Simulation summary

Within rev-vdW-DF2, monoclinic Ag2Se3STa2O14 (Pm, #6) is found to have an alloy formation enthalpy from the Cmcm parent compounds AgSe2TaO7 and AgS2TaO7 of 1.472 meV atom⁻¹.